We ran DFT-r2SCAN on a substitutional Si impurity at the In site (Si_In) in ZB indium(III) phosphide (charge +1) and found that its Bader charge of P (mean over 4 atoms 2.3 Å from the defect's centre) is -1.03 e and its Bader charge of In (mean over 11 atoms 4.1 Å from the defect's centre) is 0.83 e.